Calculated properties

melt-quenched amorphous Si<sub>0.42</sub>Al<sub>0.23</sub>Mg<sub>0.23</sub>Sr<sub>0.12</sub>O<sub>x</sub>N<sub>y</sub> (N/(N+O) = 0.44) was studied in r2SCAN+rVV10 (remark: a learned potential made the glass), where its electronic dielectric constant equals 3.29 and its static dielectric constant equals 9.83. a-Si0.95B0.05O0.282N1.129 was studied in r2SCAN+rVV10 (remark: a learned potential made the glass), where its electronic dielectric constant equals 3.78 and its static dielectric constant equals 7.70. a-B58N29C8H5 (mass density 2.771 g cm⁻³) was studied in r2SCAN+rVV10 (remark: a learned potential made the glass), where its electronic dielectric constant equals 8.22 and its static dielectric constant equals 13.0. Within r2SCAN+rVV10, amorphous 65.9SiO2–22B2O3–12.2ZnO (mol%) (remark: a learned potential made the glass; the cells have voids) is found to have an electronic dielectric constant of 2.27 and a static dielectric constant of 4.52.